Calculated properties

* Cd1 Ge8 Mg15 O32 in R-3m, #166: HSE06 theoretical largest Eg near the Fermi energy 4.687 eV, theoretical occupied-unoccupied gap 4.687 eV
* Ag2 Cd1 Ge1 S4 in I-42m, #121: HSE06 theoretical largest Eg near the Fermi energy 1.685 eV, theoretical occupied-unoccupied gap 1.685 eV [experiment: Ag2 Cd1 Ge1 S4 (orthorhombic, Pna2_1, Pna21): band gap = 2.32 eV]
* Cu2 Ga2 Se1 Te3 in C2, #5, neutral Ga_{Cu}, 32-site supercell: r2SCAN theoretical largest Eg near the Fermi energy 0.304 eV, theoretical occupied-unoccupied gap 0.000 eV
* In2Al3P2As3 in Imm2, neutral Al-on-P antisite (next to 4 Al), 30-atom cell: HSE06 theoretical largest Eg near the Fermi energy 0.862 eV, theoretical occupied-unoccupied gap 0.000 eV